First-principles data

When MoNb₂O₆ (space group #12) is calculated with r2SCAN+U, the bulk modulus K is 216 GPa.
We ran r2SCAN+rVV10 on AuGdKSe₃ (space group #63) and found that its magnitude of e²qQ/h at the Gd site is 175 MHz and its highest nuclear quadrupole resonance frequency of gadolinium is 90.2 MHz.